Calculated properties

Formula, Space group, Case, Functional, Lattice constant a [Å], Lattice constant c [Å], Density [g/cm³], Mean distance to the nearest neighbour [Å], Shortest distance from S to its first shell of neighbours [Å], Longest distance from S to its first shell of neighbours [Å]
tetragonal MgScS2I, #119, (001) in-plane biaxial strain of +0.75%, DFT-r2SCAN, 4.301, 14.63, 3.195, 2.563, 2.434, 2.474